First-principles data

* YNi3Ag2 in P6/mmm: BEEF-vdW average volume per atom 16.6 Å3/atom
* In<sub>2</sub>Ga<sub>2</sub>AlAs<sub>5</sub> in R3m, no. 160: BEEF-vdW ΔH<sub>f</sub> -0.30 eV/atom
* ScNb<sub>2</sub>Si in P4/mmm, no. 123: optB88-vdW density of electronic states g(E) within roughly 0.2 eV on either side of the Fermi level 0.833 states/eV per atom
* Si<sub>3</sub>As<sub>4</sub> in Fd-3m, no. 227: PBEsol+D3(BJ) density of electronic states g(E) within roughly 0.4 eV on either side of the Fermi level 0.433 states/eV per atom
* Rb<sub>3</sub>AuBr<sub>2</sub> in Immm, no. 71: vdW-DF2 directional harmonic mean hole mass ⟨1/m<sub>h</sub>*⟩⁻¹ 1.874 m₀
* Ga<sub>5</sub>AlP<sub>6</sub> in P31m, no. 157: GFN1-xTB (tight binding) average volume per atom 22.3 Å3/atom
* cubic perovskite caesium magnesium chloride: DFT (PBEsol) compression modulus 36 GPa
* TiRuAl2 in F-43m, at 4 GPa: hybrid DFT (HSE06) minimum optical phonon frequency ω<sub>min</sub> at the Γ point (imaginary modes negative) 205.9 cm-1
* W<sub>2</sub>Al in I4/mcm, no. 140: optB88-vdW minimum optical phonon frequency ω<sub>min</sub> at the Γ point (imaginary modes negative) 89.24 cm-1
* Si<sub>4</sub>C<sub>3</sub>Ge in P-43m, no. 215: DFT (PBEsol) average volume per atom 12.6 Å3/atom
* BaSrCdBr<sub>6</sub> in Imm2, no. 44: vdW-DF2 (remark: doubtful) directional harmonic mean hole mass ⟨1/m<sub>h</sub>*⟩⁻¹ 1.076 m₀
* TaMoVCrC2 in P4mm, -1% uniaxial strain along [110]: PET-OMat-S (machine-learned potential) average volume per atom 11.5 Å3/atom
* Al<sub>4</sub>AsSb<sub>3</sub> in P-4m2, no. 115: DFT (PBEsol) elastic constant C<sub>13</sub> 43.46 GPa, elastic constant C<sub>33</sub> 84.52 GPa, elastic constant C<sub>44</sub> 38.80 GPa, Voigt-Reuss-Hill Poisson ratio ν<sub>VRH</sub> 0.274, H<sub>V</sub> (empirical estimate) 4.628 GPa, aggregate compressional wave velocity V<sub>P</sub> 4.890 km s⁻¹
* TaNbW<sub>2</sub> in Imm2, no. 44: optB86b-vdW average volume per atom 16.8 Å3/atom
* Cr3Rh in Pm-3m: HSE12 minimum optical phonon frequency ω<sub>min</sub> at the Γ point (imaginary modes negative) 180.8 cm-1
* BaLaCu<sub>2</sub>As<sub>2</sub> in P-3m1, no. 164: mBEEF density of electronic states g(E) within roughly 0.2 eV on either side of the Fermi level 0.473 states/eV per atom